Simulation summary

Calculations on the Ge$_\text{Si}$-Ge$_\text{Si}$ associate in alpha-quartz silica in P3$_2$21 (charge 0, atom: O with 2 Ge at 1.74 Å, 1.7 Å from the defect) with DFT (r2SCAN) yield a ground-state Bader charge of O of -1.27 e and a defect-induced change in the Bader charge on oxygen of 0.36 e.
With r²SCAN on r²SCAN+rVV10 geometries, we obtain for an O atom (in CO; bonded to C; one of 2 alike) of reacted dicobalt hexacarbonyl tert-butylacetylene (split into C10H9Co2O4 (on Al and Ru), 2 × CO (on Ru) and H (on Ru)) on bare RuAl (110) substrate (at a coverage of 1.00/nm²) (remark: other products may be lower) a ground-state Bader charge of O of -1.16 e, a final-state partial charge on O from Bader analysis, including the charge of the core hole of -0.73 e and an extra electrons in the adsorbate's Bader volumes with the core hole relative to the ground state (overestimate of charge transfer) of 1.02.
Calculations on a surface O atom (bonded to 2 H and Hf; donating an H bond to F; 0.4 Å above the adsorbate-free surface's top heavy atom) beside intact adsorbed WF6 on OH-terminated amorphous HfO$_2$ (6.7 OH nm⁻²) (at a coverage of 0.84/nm²) with r²SCAN on r²SCAN+rVV10 geometries (remark: one small patch, and a learned potential made the glass; partly dissociated, with a bond stretched by over 18%; a bond of the surface opens) yield a ground-state Bader charge of O of -1.31 e and a final-state partial charge on O from Bader analysis, including the charge of the core hole of -0.82 e.
Calculations on the Si$_\text{Hf}$-H$_\text{i}$ associate in HfZrO$_4$ (HZO) in Pc (+1 charge state, polar o-phase, Hf and Zr ordered on alternate (001) planes) with DFT (r2SCAN) yield a net atomic charge from Bader analysis for one O atom 1.0 Å from the center of the defect of -1.48 e, a net atomic charge from Bader analysis for one O atom 1.8 Å from the center of the defect of -1.43 e, a net atomic charge from Bader analysis for one O atom 2.2 Å from the center of the defect of -1.44 e, a net atomic charge from Bader analysis for one O atom 2.3 Å from the center of the defect of -1.28 e, an average net Bader charge of 2 oxygen atoms at a distance of 2.4 Å from the defect centre of -1.44 e and a net atomic charge from Bader analysis for one O atom 2.8 Å from the center of the defect of -1.43 e.
Calculations on a surface O atom (bonded to Zn and 2 Ga, and to In of the adsorbate; 0.5 Å below the adsorbate-free surface's top heavy atom) beside the adsorbed product of the step O-In(acac)2* + H2O → O-In(OH)(acac)* + Hacac (earlier: In(acac)3 binds at O-H and loses acac as Hacac) on OH-terminated amorphous InGaZnO$_4$ (6.9 OH nm⁻²) (at a coverage of 0.86/nm²) with r²SCAN on r²SCAN+rVV10 geometries (remark: one small patch, and a learned potential made the glass; the surface is metastable, as it has a lower form; the product may have lower forms) yield a ground-state Bader charge of O of -1.29 e and a final-state partial charge on O from Bader analysis, including the charge of the core hole of -0.81 e.
With r²SCAN on r²SCAN+rVV10 geometries, we obtain for an O atom (in ClMoO2; bonded to Mo; one of 2 alike) of the adsorbed product of the step Si-H* + MoO2Cl2 → Si-MoO2Cl* + HCl on H/Si(110) (1 ML, one H on each top Si) (at a coverage of 0.80/nm²) (remark: the product may have lower forms) a ground-state Bader charge of O of -0.79 e.
With DFT (r2SCAN), we obtain for P on O's site in wurtzite ZnO in P63mc (charge -1, atom: O with 4 Zn at 1.95 to 2.00 Å, 3.4 Å from the defect) a ground-state Bader charge of O of -1.28 e and a defect-induced change in the Bader charge on oxygen of -0.01 e.
With DFT (r2SCAN), we obtain for a Nb$_\text{Al}$ center in α-alumina in R$\bar{3}$c (charge state +2) an average net Bader charge of 3 oxygen atoms at a distance of 1.9 Å from the defect centre of -1.43 e, an average net Bader charge of 3 oxygen atoms at a distance of 2.1 Å from the defect centre of -1.53 e, a net atomic charge from Bader analysis for one Al atom 2.8 Å from the center of the defect of 2.51 e, an average net Bader charge of 3 aluminum atoms at a distance of 2.9 Å from the defect centre of 2.51 e, an average net Bader charge of 3 oxygen atoms at a distance of 3.2 Å from the defect centre of -1.67 e and an average net Bader charge of 2 aluminum atoms at a distance of 3.3 Å from the defect centre of 2.51 e.
With DFT (r2SCAN), we obtain for an O atom (bonded to 2 Zr at 2.11 to 2.25 Å and 2 Hf at 2.21 to 2.34 Å; 4.3 Å into the orthorhombic Hf0.5Zr0.5O2 from the electrode's outer plane that the polarization points away from) in a stack of orthorhombic Hf0.5Zr0.5O2 between W(001) electrodes (remark: one small model of the interface) a ground-state Bader charge of O of -1.39 e and a number of electrons gained by the core-ionized atom in bands within ~1 eV of E$_F$ of 0.00.
With DFT (r2SCAN), we obtain for Ag on In's site in bixbyite In2O3 in Ia-3 (charge +2, on the In site with 6 O at 2.18 Å, atom: O with 1 Ag at 2.04 Å and 3 In at 2.21 to 2.29 Å, 2.0 Å from the defect) a ground-state Bader charge of O of -1.06 e.
With r²SCAN on r²SCAN+rVV10 geometries, we obtain for an O atom (bonded to H and C, and to Ir of the surface) of intact adsorbed CF3COOH on bare (111)-oriented iridium surface (at a coverage of 0.98/nm²) a ground-state Bader charge of O of -1.07 e, a final-state partial charge on O from Bader analysis, including the charge of the core hole of -0.74 e and an extra electrons in the adsorbate's Bader volumes with the core hole relative to the ground state (overestimate of charge transfer) of 0.58.
Calculations on C on O's site next to F on O's site in monoclinic ZrO2 in P21/c (charge -1, on the O site with 4 Zr at 2.15 to 2.27 Å and the O site with 3 Zr at 2.05 to 2.16 Å) with DFT (r2SCAN) yield a net atomic charge from Bader analysis for one O atom 4.9 Å from the center of the defect of -1.30 e.
Calculations on O$_\text{i}$ diffusion in Ru (ruthenium) in P6$_3$/mmc (at the highest-energy saddle point for 3D diffusion, O coordinated by 3 Ru) with DFT (r2SCAN) yield a QTAIM atomic charge q(O) of -0.98 e and a V$_{Bader}$(O) of 7.1 Å^3.
With DFT (r2SCAN), we obtain for the O$_\text{C}$-O$_\text{C}$ associate in 4H-silicon carbide (4H polytype, charge 0, on the C site with 4 Si at 1.88 to 1.90 Å, atom: O with 2 Si at 1.67 to 1.72 Å, part of the defect) a ground-state Bader charge of O of -1.66 e.
With r²SCAN on r²SCAN+rVV10 geometries, we obtain for an O atom (in C5H13O2Si; bonded to C and Si) of reacted Si(nPr)(OMe)3 (split into C5H13O2Si (on Mo) and CH3O (on Mo)) on bare (110)-oriented molybdenum surface (at a coverage of 0.65/nm²) (remark: other products may be lower) a ground-state Bader charge of O of -1.39 e, a final-state partial charge on O from Bader analysis, including the charge of the core hole of -0.80 e and an extra electrons in the adsorbate's Bader volumes with the core hole relative to the ground state (overestimate of charge transfer) of 0.63.